Calculated properties

[DFT-PBEsol] NbSe2Cl2, sheet, +1% uniaxial strain in its plane, at right angles to a shortest lattice vector: ΔE vs. the undeformed cell = 0.547 meV atom⁻¹, σ2D (uniaxial, tensile positive) = 0.477 N/m
[DFT-PBEsol] tetragonal Sc4Pt3Zn intermetallic (P4/mmm, tetragonal), +1.6% biaxial strain parallel to (001) (remark: doubtful): ΔE vs. the undeformed cell = 4.650 meV atom⁻¹
[CHGNet 0.3.0 (machine-learned potential)] CaAg2 (Imma), -1% biaxial strain in the (001) plane: ΔE vs. the undeformed cell = 0.468 meV atom⁻¹, average in-plane stress (tensile positive) = -0.325 GPa
[GFN1-xTB (tight binding)] tetragonal Si3Ge7 (I-4m2, tetragonal), +2.4% strain applied along the [100] axis: ΔE vs. the undeformed cell = 3.999 meV atom⁻¹, uniaxial stress σ (positive in tension) = 2.181 GPa
[DFT (LDA)] tetragonal Ga3NAs2 (I-4m2, tetragonal), +1.6% biaxial strain parallel to (001): ΔE vs. the undeformed cell = 4.183 meV atom⁻¹, average in-plane stress (tensile positive) = 2.325 GPa
[hybrid DFT (HSE06)] hexagonal Fr2ZnCdAs2 (francium zinc cadmium arsenide) (P-6m2, hexagonal), +1% biaxial strain parallel to (0001): ΔE vs. the undeformed cell = 2.064 meV atom⁻¹, average in-plane stress (tensile positive) = 0.926 GPa
[PET-OMAD-S (machine-learned potential)] orthorhombic BaSr3O8 (barium strontium oxide) (Fmmm, orthorhombic), -1% strain applied along the [001] axis: ΔE vs. the undeformed cell = 0.917 meV atom⁻¹, uniaxial stress σ (positive in tension) = -1.877 GPa
[PET-OMat-S (machine-learned potential)] SnGe3Si10 (R3m), +2% biaxial strain in the (0001) plane: ΔE vs. the undeformed cell = 8.900 meV atom⁻¹, average in-plane stress (tensile positive) = 3.176 GPa
[EAM (force field)] tetragonal TiTa2Mo5 intermetallic (I4/mmm, tetragonal), +0.8% strain applied along the [110] axis: ΔE vs. the undeformed cell = 0.837 meV atom⁻¹, uniaxial stress σ (positive in tension) = 2.065 GPa
[PET-OMat-S (machine-learned potential)] monoclinic Co2Cu3NiAl6 intermetallic (Pm, monoclinic), +4.5% strain applied along the [001] axis: ΔE vs. the undeformed cell = 13.05 meV atom⁻¹, uniaxial stress σ (positive in tension) = 6.828 GPa
[PET-OMAD-S (machine-learned potential)] tetragonal YTi2S4I (P4/mmm, tetragonal), -3% biaxial strain parallel to (001): ΔE vs. the undeformed cell = 31.23 meV atom⁻¹, average in-plane stress (tensile positive) = -7.090 GPa
[MACE-MPA-0 (machine-learned potential)] BiSbO2Se (Cmmm), -1.5% biaxial strain in the (001) plane: ΔE vs. the undeformed cell = 4.149 meV atom⁻¹, average in-plane stress (tensile positive) = -2.488 GPa
[DFT-PBEsol] monoclinic Li2PbSnS2Se2 (P2, monoclinic), -0.75% biaxial strain parallel to (001): ΔE vs. the undeformed cell = 0.487 meV atom⁻¹, average in-plane stress (tensile positive) = -0.384 GPa
[SevenNet-l3i5 (machine-learned potential)] 211 MAX phase Ti2AlC, -2% strain applied along the [0001] axis: ΔE vs. the undeformed cell = 3.863 meV atom⁻¹, uniaxial stress σ (positive in tension) = -4.443 GPa
[DFT (r2SCAN)] Pb2YNbO6 (C2/m), +2.4% biaxial strain in the (001) plane: ΔE vs. the undeformed cell = 9.841 meV atom⁻¹, average in-plane stress (tensile positive) = 4.572 GPa
[PET-MAD-S 1.6 (machine-learned potential)] Cd2SnSe3S (Cm), +3.6% uniaxial strain along [001], other dimensions held: ΔE vs. the undeformed cell = 6.450 meV atom⁻¹, uniaxial stress σ (positive in tension) = 1.912 GPa
[PET-OMAD-S (machine-learned potential)] tetragonal CaAl2Te4 (calcium aluminum telluride) (I422, tetragonal), +3% biaxial strain parallel to (110): ΔE vs. the undeformed cell = 11.06 meV atom⁻¹, average in-plane stress (tensile positive) = 1.837 GPa
[DFT-PBEsol] Co (P4132), -3.6% biaxial strain in the (001) plane (remark: doubtful): ΔE vs. the undeformed cell = 33.15 meV atom⁻¹
[DFT-PBEsol] monoclinic Hg3Zn3Se4Te2 (Cm, monoclinic), (100) biaxial strain, ε∥ = +1.6%, ε⊥ = 0: ΔE vs. the undeformed cell = 4.607 meV atom⁻¹, average in-plane stress (tensile positive) = 1.706 GPa
[SevenNet-l3i5 (machine-learned potential)] monoclinic LiLa2RuO6 (lithium lanthanum ruthenium oxide) (C2/m, monoclinic), -2.4% biaxial strain parallel to (001): ΔE vs. the undeformed cell = 8.306 meV atom⁻¹, average in-plane stress (tensile positive) = -4.541 GPa
[DFT (r2SCAN)] monoclinic digallium trisulfide (Cc, monoclinic), +2.25% shear deformation between [001] and [010]: ΔE vs. the undeformed cell = 0.986 meV atom⁻¹, shearing stress (τ) = 0.639 GPa
[PET-OMat-S (machine-learned potential)] monoclinic Co4Cu5Ni intermetallic (P2/m, monoclinic), +0.8% strain applied along the [100] axis: ΔE vs. the undeformed cell = 0.389 meV atom⁻¹, uniaxial stress σ (positive in tension) = 1.340 GPa
[PET-OMAD-S+D3(BJ) (machine-learned potential)] 2H-YCuO2 (P6_3/mmc, hexagonal), -2.4% biaxial strain parallel to (10-10): ΔE vs. the undeformed cell = 14.99 meV atom⁻¹, average in-plane stress (tensile positive) = -6.839 GPa
[MACE-MPA-0 (machine-learned potential)] Cr3C2 (Cmcm), -1.2% uniaxial strain along [010]: ΔE vs. the undeformed cell = 1.144 meV atom⁻¹, uniaxial stress σ (positive in tension) = -3.551 GPa
[CHGNet 0.3.0 (machine-learned potential)] orthorhombic TiHf2VO8 (titanium hafnium vanadium oxide) (C222, orthorhombic), +1% biaxial strain parallel to (100): ΔE vs. the undeformed cell = 1.116 meV atom⁻¹, average in-plane stress (tensile positive) = 1.407 GPa
[TPSS] tetragonal tungstia (P4/nmm, tetragonal), +0.75% shear deformation between [001] and [100]: ΔE vs. the undeformed cell = 0.148 meV atom⁻¹, shearing stress (τ) = 0.445 GPa
[EAM (force field)] WCo7 (Fm-3m), +2% biaxial strain in the (001) plane: ΔE vs. the undeformed cell = 1.093 meV atom⁻¹, average in-plane stress (tensile positive) = 0.579 GPa
[PET-OMAD-S+D3(BJ) (machine-learned potential)] δ-gallium monoselenide (P6_3mc, hexagonal), +2.4% shear deformation between [11-20] and [0001]: ΔE vs. the undeformed cell = 0.532 meV atom⁻¹, shearing stress (τ) = 0.314 GPa
[r2SCAN+D3(BJ)] monoclinic ReMoVSe5Te (Cm, monoclinic), +5.4% shear deformation between [010] and [100]: ΔE vs. the undeformed cell = 5.314 meV atom⁻¹, shearing stress (τ) = 1.485 GPa
[DFT-PBEsol] monoclinic HfZrTi2O8 (hafnium zirconium titanium oxide) (Cm, monoclinic), -0.8% biaxial strain parallel to (001): ΔE vs. the undeformed cell = 1.377 meV atom⁻¹, average in-plane stress (tensile positive) = -1.956 GPa
[PET-OMat-S+D3(BJ) (machine-learned potential)] monoclinic CaGa4O7 (calcium gallium oxide) (C2/c, monoclinic), +4.5% shear deformation between [100] and [010]: ΔE vs. the undeformed cell = 1.786 meV atom⁻¹, shearing stress (τ) = 0.912 GPa
[DFT (r2SCAN)] hexagonal Hf3Zr3GeSi2 (P-62m, hexagonal), +0.5% biaxial strain parallel to (11-20): ΔE vs. the undeformed cell = 0.817 meV atom⁻¹, average in-plane stress (tensile positive) = 1.207 GPa